Simulation summary

[DFT (r2SCAN)] In₃La₂Ge₃ (Pmmm): elastic constant C11 = 98.2 GPa, elastic constant C12 = 48.2 GPa, elastic constant C13 = 43.8 GPa, elastic constant C22 = 95.4 GPa, elastic constant C23 = 41.5 GPa, elastic constant C33 = 108 GPa